| compound | space group | system | theory | cell volume per atom [Å³ per atom] |
|---|---|---|---|---|
| BInPSb | P-4m2, #115 | - | mBEEF | 20.7 |
| intermetallic NiAu2 | Cmmm, #65 | atomic ordering with Amm2 symmetry | DFT-r2SCAN | 15.3 |